{"formula": "model Ru native oxide: disordered RuO2 overlayer on Ru(0001), 3.8 OH per nm²", "case": "reaction O-H* + HfCpCl3 → O-Hf(C5H5)Cl2* + HCl (HfCpCl3 = trichloro(cyclopentadienyl)hafnium), 10 Pa gas pressure, 1.57 nm² cell", "xc": "transition-state theory on optB88-vdW//r2SCAN+rVV10", "remark": "r2SCAN+rVV10 missed its lab check on sticking probabilities; a higher saddle may lie on the way; a structure isn't fully relaxed; includes a change of the surface's moments; its electronic state is in doubt; one patch of a glass that a learned potential made; other bonds change too; with estimated vibrations", "common logarithm of the forward reaction rate coefficient (per second, from the adsorbed state) at 250 °C": 0.6}
{"formula": "amorphous InGaZnO4 with 6.9×10¹⁴ OH/cm²", "case": "reaction O-H* + Ru(tmm)(CO)3 → O-Ru(CO)3(tmm·H)* (Ru(tmm)(CO)3 = tricarbonyl(trimethylenemethane)ruthenium) at a full inhibitor layer of aniline (bound by aniline + OH* → C6H6N* + H2O; 4.3 per nm²), cell footprint 1.16 nm²", "xc": "rev-vdW-DF2//r2SCAN+rVV10", "remark": "not checked against measurements; from a constrained structure, not a true saddle; one patch of a glass that a learned potential made; the slab has a lower form", "ΔETS (vs. separated reactants) [eV]": 3.21, "ETS − EIS, with the adsorbed state as initial state (IS) [eV]": 3.67, "shift of the transition-state energy by the inhibitor, inhibited less uninhibited surface, each at its best site [eV]": 2.82}
{"formula": "clean TiN (100) facet", "case": "reaction Mo(CO)6 → Mo(CO)5* + CO* at a full inhibitor layer of butylphosphonic acid (bound by BuPO3H2 → PC4H10O3* + ½ H2; 5.6 per nm²), 10 Pa gas pressure, 1.78 nm² cell", "xc": "transition-state theory on optB88-vdW//r2SCAN+rVV10", "remark": "not checked against measurements; a surface atom is drawn up, over an unknown barrier; from a constrained structure, not a true saddle; its electronic state is in doubt; with estimated vibrations", "common logarithm of the forward reaction rate coefficient (per second, from the adsorbed state) at 250 °C": -74.1}
{"formula": "Cu (111), bare", "case": "reaction [C2H3O2]* + HfCp(OMe)3 → OMe* + [C2H3O2]Hf(C5H5)(OMe)2* (HfCp(OMe)3 = (cyclopentadienyl)trimethoxohafnium) at a full inhibitor layer of acetic acid (bound by AcOH → C2H3O2* + ½ H2; 6.7 per nm²), less one molecule per cell,, cell footprint 1.48 nm²", "xc": "r2SCAN+rVV10", "net Bader charge of the reacting Cu atom at the TS [e]": 0.23, "net Bader charge of the reacting Hf atom at the TS [e]": 2.59}
{"formula": "amorphous HfO2 with 6.7 OH per nm²", "case": "reaction HfCl4 → HfCl3* + Cl* at a full inhibitor layer of FC6H4NH2 (bound by FC6H4NH2 + OH* → C6H5NF* + H2O; 3.3 per nm²), less one molecule per cell,, 1.19 nm² cell", "xc": "optB88-vdW//r2SCAN+rVV10", "remark": "not checked against measurements; one patch of a glass that a learned potential made", "ΔETS (vs. separated reactants) [eV]": -1.40, "ETS − EIS, with the adsorbed state as initial state (IS) [eV]": 1.17, "shift of the transition-state energy by the inhibitor, inhibited less uninhibited surface, each at its best site [eV]": 0.60, "reaction energy from the separated reactants to the adsorbed products [eV]": -1.67}
{"formula": "amorphous Al2O3 with 7.2 OH per nm², carrying the product of O-H* + RuCpEt(CO)2 → O-RuEt(CO)2* + CpH", "case": "H2 adsorbed, 10 Pa gas pressure, 1.11 nm² cell", "xc": "transition-state theory on HSE06-D3(BJ)//r2SCAN+rVV10", "remark": "not checked against measurements; one patch of a glass that a learned potential made; the precursor's own reaction is doubtful; the slab has a lower form", "log10 of the equilibrium fractional coverage by the intact molecule at 250 °C, ignoring reactions": -7.4}
{"formula": "clean TiC (100) facet", "case": "reaction Ru(tmm)(CO)3 → Ru(tmm)(CO)2* + CO* (Ru(tmm)(CO)3 = tricarbonyl(trimethylenemethane)ruthenium), cell footprint 1.21 nm²", "xc": "r2SCAN+rVV10", "remark": "this method missed its lab check on barriers", "ΔETS (vs. separated reactants) [eV]": -1.01}
{"formula": "Ru (0001), bare", "case": "reaction [C2H3O2]* + Ru(acac)3 → acac* + [C2H3O2]Ru(acac)2* (Ru(acac)3 = tris(acetylacetonato)ruthenium) at a full inhibitor layer of acetic acid (bound by AcOH → C2H3O2* + ½ H2; 7.6 per nm²), 10 Pa gas pressure, 1.57 nm² cell", "xc": "transition-state theory on rev-vdW-DF2//r2SCAN+rVV10", "remark": "not checked against measurements; a structure isn't fully relaxed; a surface atom is drawn up, over an unknown barrier; from a constrained structure, not a true saddle; its electronic state is in doubt; the final products' energy is unknown; with estimated vibrations", "log10 of the site-normalized net reaction rate in s⁻¹ at 150 °C, with competing channels neglected": -76.6, "log10 of the site-normalized net reaction rate in s⁻¹ at 250 °C, with competing channels neglected": -63.3, "log10 of the site-normalized net reaction rate in s⁻¹ at 350 °C, with competing channels neglected": -54.3}
{"formula": "amorphous MoO3 with 4.1 OH per nm² (a model of molybdenum's native oxide)", "case": "reaction Ru(tmm)(CO)3 → Ru(tmm)(CO)2* + CO (Ru(tmm)(CO)3 = tricarbonyl(trimethylenemethane)ruthenium) at a full inhibitor layer of pyridine (bound by pyridine → C5H4N* + H*; 2.0 per nm²), 1.46 nm² cell, gas at 10 Pa", "xc": "transition-state theory on HSE06-D3(BJ)//r2SCAN+rVV10", "remark": "not checked against measurements; a structure isn't fully relaxed; its electronic state is in doubt; one patch of a glass that a learned potential made; with estimated vibrations", "Ea(from adsorbed state, 250 °C) in the Arrhenius rate law [eV]": 1.83, "common logarithm of the forward reaction rate coefficient (per second, from the adsorbed state) at 250 °C": -3.6}
{"formula": "Mo(110) with a (2×1) array of threefold-coordinated O adatoms at a coverage of 0.5 ML", "case": "full inhibitor layer of aniline (bound by aniline → C6H6N* + ½ H2), 1.82 nm² supercell, coverage of 3.9 molecules/nm²", "xc": "r2SCAN+rVV10", "remark": "this method missed its lab check on layers' densities and losses", "mean reaction energy per molecule [eV]": -1.24}
{"formula": "methyl-functionalized amorphous SiO2 representing SiOCH (Si-CH3 density 2.8 nm⁻², OH density 1.4 nm⁻²) after the surface reaction O-H* + WCl5 → O-WCl4* + HCl", "case": "H2 adsorbed, cell footprint 1.45 nm²", "xc": "r2SCAN+rVV10", "remark": "one patch of a glass that a learned potential made; the reference surface relaxed to a lower form; the slab may have a lower form", "dipole moment change per cell upon adsorption (positive end outward = positive) [e Å]": 0.00, "ZPE correction to the adsorption energy [eV]": 0.03, "molar entropy of adsorption (harmonic) at 250 °C and 1 bar [J/(mol K)]": -48}
{"formula": "non-crystalline Si3N4 with areal densities of 4.3 F and 4.3 NH per square nanometre", "case": "reaction N-H* + Mo(PhEt)2 → N-Mo(PhEt)(PhEt·H)* (Mo(PhEt)2 = bis(ethylbenzene)molybdenum), cell footprint 1.16 nm²", "xc": "optB88-vdW//r2SCAN+rVV10", "remark": "not checked against measurements; a structure isn't fully relaxed; its edge-sharing tetrahedra may be unusually reactive; one patch of a glass that a learned potential made; the slab has a lower form", "reaction energy from the separated reactants to the adsorbed products [eV]": -0.13}
{"formula": "Si(100)-(2×1), with one NH2 and one H on each dimer, and every NH2 on the same side of the row", "case": "reaction [C4H9S]* + Ru(EtCp)2 → EtCp* + [C4H9S]Ru(EtCp) (Ru(EtCp)2 = bis(ethylcyclopentadienyl)ruthenium) at a full inhibitor layer of butanethiol (bound by BuSH + NH2* → C4H9S* + NH3; 3.4 per nm²), less one molecule per cell,, 1.18 nm² cell, gas at 10 Pa", "xc": "transition-state theory on r2SCAN+rVV10", "remark": "not checked against measurements; a higher saddle may lie on the way; crowded by its periodic images; from a constrained structure, not a true saddle; with estimated vibrations", "log10(ν / s⁻¹) of the reaction out of the adsorbed state at 250 °C": 11.1, "common logarithm of the forward reaction rate coefficient (per second, from the adsorbed state) at 250 °C": -25.9}
{"formula": "Co (0001), bare", "case": "reaction C6H9* + H2 → hexyne + H* at a full inhibitor layer of 3-hexyne (bound by hexyne → C6H9* + ½ H2; 3.4 per nm²), 10 Pa gas pressure, 1.47 nm² cell", "xc": "transition-state theory on rev-vdW-DF2//r2SCAN+rVV10", "remark": "r2SCAN+rVV10 missed its lab check on layers' densities and losses; a higher saddle may lie on the way; a lower path may exist", "common logarithm of the forward reaction rate coefficient (per second, from the adsorbed state) at 250 °C": 11.7, "log10 kr (reverse reaction, kr in s⁻¹) at 250 °C": 9.6, "log10 of the reactive sticking probability at 250 °C": -5.8}
{"formula": "(0001)-oriented hexagonal La2O3 with a hydroxyl-terminated surface carrying 10.0 OH sites per nm²", "case": "reaction [C4H9S]* + HfCl4 → Cl* + [C4H9S]HfCl3 at a full inhibitor layer of butanethiol (bound by BuSH + OH* → C4H9S* + H2O; 5.8 per nm²), cell footprint 1.20 nm²", "xc": "r2SCAN+rVV10", "remark": "not checked against measurements; a higher saddle may lie on the way; from a constrained structure, not a true saddle; other bonds change too; the slab has a lower form; the surface has many forms, and lower ones may exist", "ΔETS (vs. separated reactants) [eV]": 1.77, "ETS − EIS, with the adsorbed state as initial state (IS) [eV]": 2.11}
{"formula": "W (110), bare", "case": "reaction Ru(EtCp)2 → C14H17Ru* + H* (by C-H scission; Ru(EtCp)2 = bis(ethylcyclopentadienyl)ruthenium) at a full inhibitor layer of aniline (bound by aniline → C6H6N* + ½ H2; 2.7 per nm²), 10 Pa gas pressure, 1.48 nm² cell", "xc": "transition-state theory on optB88-vdW//r2SCAN+rVV10", "remark": "not checked against measurements; the inhibitors move aside, over an unknown barrier; with estimated vibrations", "Ea(from adsorbed state, 250 °C) in the Arrhenius rate law [eV]": 1.52, "common logarithm of the forward reaction rate coefficient (per second, from the adsorbed state) at 250 °C": -2.0, "log10 kr (reverse reaction, kr in s⁻¹) at 250 °C": 3.7, "log10 of the reactive sticking probability at 250 °C": -10.0}
{"formula": "clean NiAl (110) facet", "case": "reaction [C6H6N]* + Ru(EtCp)2 → EtCp* + [C6H6N]Ru(EtCp) (Ru(EtCp)2 = bis(ethylcyclopentadienyl)ruthenium) at a full inhibitor layer of aniline (bound by aniline → C6H6N* + ½ H2; 4.3 per nm²), 10 Pa gas pressure, 0.92 nm² cell", "xc": "transition-state theory on optB88-vdW//r2SCAN+rVV10", "remark": "not checked against measurements; a structure isn't fully relaxed; a surface atom is drawn up, over an unknown barrier; from a constrained structure, not a true saddle; the final products' energy is unknown; with estimated vibrations", "log10 of the site-normalized net reaction rate in s⁻¹ at 150 °C, with competing channels neglected": -49.2, "log10 of the site-normalized net reaction rate in s⁻¹ at 250 °C, with competing channels neglected": -39.9, "log10 of the site-normalized net reaction rate in s⁻¹ at 350 °C, with competing channels neglected": -33.5}
{"formula": "Ge(100)-(2×1), with one H on each dimer atom", "case": "Mo(CO)6 adsorbed, 1.28 nm² cell, gas at 10 Pa", "xc": "transition-state theory on HSE06-D3(BJ)//r2SCAN+rVV10", "remark": "not checked against measurements", "log10 of the equilibrium fractional coverage by the intact molecule at 250 °C, ignoring reactions": -7.8}
{"formula": "bare Cu(111) against SiOCH (modelled by methylated amorphous SiO2 with 2.8 Si-CH3 and 1.4 OH per nm²)", "case": "initial uptake of bis(acetylacetonato)dicarbonylruthenium with no inhibitor, partial pressure of the precursor: 10 Pa", "xc": "transition-state theory on r2SCAN+rVV10 (no better than guessing on published processes)", "remark": "this method missed its lab check on sticking probabilities; first steps on ideal surfaces, not a film's selectivity; one patch of a glass that a learned potential made; the slab may have a lower form; this approach missed its lab check on selectivity; uptake on Cu(111) may be too high", "log10[uptake rate on Cu(111) / uptake rate on SiOCH] at 250 °C": 10.6, "log10[uptake rate on Cu(111) / uptake rate on SiOCH] at 350 °C": 9.0}
{"formula": "pristine cubic TaN(100), distorted", "case": "MoCl5 adsorbed on a full inhibitor layer of pyridine (bound by pyridine → C5H4N* + ½ H2; 5.2 per nm²), cell footprint 1.54 nm²", "xc": "transition-state theory on r2SCAN+rVV10", "remark": "not checked against measurements; each molecule is taken to wait as the bound ion; the adsorbed precursor is ionized, so this holds only at about one per cell; the ideal slab's distortion is peculiar to this cell; the reference layer relaxed to a lower form; with estimated vibrations", "Arrhenius E_des for intact molecular desorption at 400 °C [eV]": 2.43, "log10 of the pre-exponential factor for molecular desorption in s⁻¹ at 400 °C": 16.8, "250 °C rate constant for desorption as the intact molecule, as log10(k/s⁻¹)": -6.6, "400 °C rate constant for desorption as the intact molecule, as log10(k/s⁻¹)": -1.3, "550 °C rate constant for desorption as the intact molecule, as log10(k/s⁻¹)": 2.0}
{"formula": "OH-terminated wurtzite ZnO(0001) with a bridging hydroxyl density of 5.6 nm⁻²", "case": "reaction HfCl4 → HfCl3* + Cl* at a full inhibitor layer of (dimethylamino)trimethylsilane (bound by SiMe3(NMe2) + H* → SiC3H9* + C2H7N; 2.8 per nm²), less one molecule per cell,, cell footprint 1.44 nm²", "xc": "r2SCAN+rVV10", "remark": "not checked against measurements; the polar slab has an unscreened field", "ΔETS (vs. separated reactants) [eV]": -3.08, "ETS − EIS, with the adsorbed state as initial state (IS) [eV]": 0.50, "reaction energy from the separated reactants to the adsorbed products [eV]": -3.19}
{"formula": "Si0.5Ge0.5(100), with OH on each dimer's Si and H on its Ge, on alternate sides of the row", "case": "reaction O-H* + Ru(EtCp)2 → O-Ru(EtCp)* + EtCpH (Ru(EtCp)2 = bis(ethylcyclopentadienyl)ruthenium), 1.22 nm² cell, gas at 10 Pa", "xc": "transition-state theory on optB88-vdW//r2SCAN+rVV10", "remark": "r2SCAN+rVV10 missed its lab check on sticking probabilities; one random arrangement of the alloy", "Ea(from adsorbed state, 250 °C) in the Arrhenius rate law [eV]": 1.81, "common logarithm of the forward reaction rate coefficient (per second, from the adsorbed state) at 250 °C": -5.9, "log10 kr (reverse reaction, kr in s⁻¹) at 250 °C": 7.1, "log10 of the reactive sticking probability at 250 °C": -13.4}
{"formula": "Cl-Si(100) (2×1, singly terminated dimer atoms) relative to a-SiO2 at a surface OH coverage of 4.1 nm⁻²", "case": "initial uptake of RuO4 with no inhibitor, partial pressure of the precursor: 10 Pa", "xc": "transition-state theory on HSE06-D3(BJ)//r2SCAN+rVV10 (no better than guessing on published processes)", "remark": "r2SCAN+rVV10 missed its lab check on sticking probabilities; first steps on ideal surfaces, not a film's selectivity; one patch of a glass that a learned potential made; the limits are for a further step that takes 1 s or no time; the slab has a lower form; this approach missed its lab check on selectivity; uptake on Cl-terminated Si may be too high", "log10(uptake rate on Cl-terminated Si / uptake rate on SiO2) at 150 °C (lower bound)": 13.4, "log10(uptake rate on Cl-terminated Si / uptake rate on SiO2) at 250 °C (lower bound)": 11.6, "log10(uptake rate on Cl-terminated Si / uptake rate on SiO2) at 350 °C (lower bound)": 10.4, "log₁₀ of the Cl-terminated Si to SiO2 uptake-rate ratio at 150 °C (upper limit)": 25.0, "log₁₀ of the Cl-terminated Si to SiO2 uptake-rate ratio at 250 °C (upper limit)": 23.3, "log₁₀ of the Cl-terminated Si to SiO2 uptake-rate ratio at 350 °C (upper limit)": 22.2}
{"formula": "clean C54 TiSi2(001) versus amorphous SiO2 with 4.1 OH groups per nm²", "case": "initial uptake of (1-ethyl-1,4-cyclohexadiene)(ethylbenzene)ruthenium with no inhibitor, partial pressure of the precursor: 10 Pa", "xc": "transition-state theory on r2SCAN+rVV10 (no better than guessing on published processes)", "remark": "this method missed its lab check on sticking probabilities; first steps on ideal surfaces, not a film's selectivity; one patch of a glass that a learned potential made; the limits are for a further step that takes 1 s or no time; the reference surface relaxed to a lower form; the slab has a lower form; this approach missed its lab check on selectivity; uptake on SiO2 is rough; uptake on TiSi2(001) may be too high", "lower limit of log10(uptake rate on TiSi2(001) / uptake rate on SiO2) at 150 °C": 0.0, "upper bound on log10(r_TiSi2(001)/r_SiO2) at 150 °C": 4.4, "upper bound on log10(r_TiSi2(001)/r_SiO2) at 350 °C": 8.5}